Simulation summary

Si(100)-(2×1):H with one H per dimer atom, reaction Si-H* + Hacac → Si-acac* + H2 (Hacac = acetylacetone (enol)), A = 1.18 nm², P = 10 Pa by transition-state theory on ωB97M-V//r²SCAN+rVV10 (remark: not checked against measurements) => Arrhenius activation energy of desorption of the gaseous product (250 °C) 0.01 eV, log10 of the rate constant of desorption of the gaseous product in s⁻¹ (250 °C) 12.2
hydroxylated ZrO₂(1̄11) in the monoclinic phase, with 4.5 bridging OH/nm², reaction C2H3O2* + H2O → AcOH + OH* at a full inhibitor layer of acetic acid (bound by AcOH + OH* → C2H3O2* + H2O; 4.5 per nm²), A = 1.33 nm², P = 10 Pa by transition-state theory on HSE06-D3(BJ)//r²SCAN+rVV10 (remark: r2SCAN+rVV10 missed its lab check on layers' densities and losses) => Arrhenius activation energy of desorption of the gaseous product (250 °C) 0.86 eV, log10 of the rate constant of desorption of the gaseous product in s⁻¹ (250 °C) 10.3
amorphous HfO₂ with 6.7 OH/nm², reaction OH* + FC6H4NH2 → C6H5FN* + H2O, A = 1.19 nm², P = 10 Pa by transition-state theory on optB88-vdW//r²SCAN+rVV10 (remark: not checked against measurements; one patch of a glass that a learned potential made) => Arrhenius activation energy of desorption of the gaseous product (250 °C) 0.85 eV, log10 of the rate constant of desorption of the gaseous product in s⁻¹ (250 °C) 8.7
amorphous SiO2 with 4.1 OH per nm², reaction O-H* + Hf(NMe2)4 → O-Hf(NMe2)3* + HNMe2 (Hf(NMe2)4 = tetrakis(dimethylamido)hafnium) at a full inhibitor layer of dichlorodimethylsilane (bound by SiMe2Cl2 + H* → SiC2H6Cl* + HCl; 2.8 per nm²), less one molecule per cell,, 1.45 nm² cell, gas at 10 Pa by transition-state theory on ωB97M-V//r²SCAN+rVV10 (remark: not checked against measurements; one patch of a glass that a learned potential made; the slab has a lower form; with estimated vibrations) => Arrhenius activation energy of desorption of the gaseous product (250 °C) 0.64 eV, log10 of the rate constant of desorption of the gaseous product in s⁻¹ (250 °C) 10.6
Cl/NH-terminated β-Si₃N₄(0001) (6.0 Cl nm⁻², 6.0 NH nm⁻²), reaction Cl* + aniline → NHPh* + HCl, A = 1.50 nm², P = 10 Pa by transition-state theory on r²SCAN+rVV10 (remark: not checked against measurements) => Arrhenius activation energy of desorption of the gaseous product (250 °C) 0.23 eV, log10 of the prefactor of desorption of the gaseous product in s⁻¹ (250 °C) 14.3, log10 of the rate constant of desorption of the gaseous product in s⁻¹ (250 °C) 12.1
amorphous Ta2O5 with 4.7 OH per nm², reaction C5H7O2* + H2O → Hacac + OH* at a full inhibitor layer of acetylacetone (enol) (bound by Hacac + OH* → C5H7O2* + H2O; 3.1 per nm²), 1.27 nm² cell, gas at 10 Pa by transition-state theory on optB88-vdW//r²SCAN+rVV10 (remark: r2SCAN+rVV10 missed its lab check on layers' densities and losses; one patch of a glass that a learned potential made; the slab has a lower form; with estimated vibrations) => Arrhenius activation energy of desorption of the gaseous product (250 °C) 1.48 eV, log10 of the rate constant of desorption of the gaseous product in s⁻¹ (250 °C) 5.4
amorphous TiO2 with 4.1 OH per nm², reaction [C6H6N]* + MoO2Cl2 → Cl* + [C6H6N]MoO2Cl at a full inhibitor layer of aniline (bound by aniline + OH* → C6H6N* + H2O; 2.7 per nm²), less one molecule per cell,, 1.46 nm² cell, gas at 10 Pa by transition-state theory on r²SCAN+rVV10 (remark: not checked against measurements; one patch of a glass that a learned potential made; the separated products may be too high; with estimated vibrations) => Arrhenius activation energy of desorption of the gaseous product (400 °C) 1.00 eV, log10 of the prefactor of desorption of the gaseous product in s⁻¹ (400 °C) 18.9, log10 of the rate constant of desorption of the gaseous product in s⁻¹ (400 °C) 11.4
amorphous Al₂O₃ with 7.2 OH/nm², reaction C2H5S* + H2 → EtSH + H* at a full inhibitor layer of ethanethiol (bound by EtSH + OH* → C2H5S* + H2O; 4.5 per nm²), A = 1.11 nm², P = 10 Pa by transition-state theory on optB88-vdW//r²SCAN+rVV10 (remark: r2SCAN+rVV10 missed its lab check on layers' densities and losses; one patch of a glass that a learned potential made; the slab has a lower form) => Arrhenius activation energy of desorption of the gaseous product (250 °C) 0.72 eV, log10 of the rate constant of desorption of the gaseous product in s⁻¹ (250 °C) 9.7
AlN(0001), with NH2 on three in four of the top Al atoms and NH3 on the rest, reaction RuCpEt(CO)2 → Ru(C5H5)Et(CO)* + CO (RuCpEt(CO)2 = dicarbonyl(cyclopentadienyl)(ethyl)ruthenium), 1.00 nm² cell, gas at 10 Pa by transition-state theory on rev-vdW-DF2//r²SCAN+rVV10 (remark: not checked against measurements; the polar slab has an unscreened field) => Arrhenius activation energy of desorption of the gaseous product (250 °C) 0.09 eV, log10 of the rate constant of desorption of the gaseous product in s⁻¹ (250 °C) 12.7
Cu₂O(100) model of the Cu native oxide, with 5.6 bridging OH sites per nm², reaction O-H* + Hf(OtBu)4 → O-Hf(OtBu)3* + tBuOH (Hf(OtBu)4 = tetrakis(tert-butoxo)hafnium), A = 1.43 nm², P = 10 Pa by transition-state theory on HSE06-D3(BJ)//r²SCAN+rVV10 (remark: not checked against measurements) => Arrhenius activation energy of desorption of the gaseous product (250 °C) 0.62 eV, log10 of the rate constant of desorption of the gaseous product in s⁻¹ (250 °C) 12.9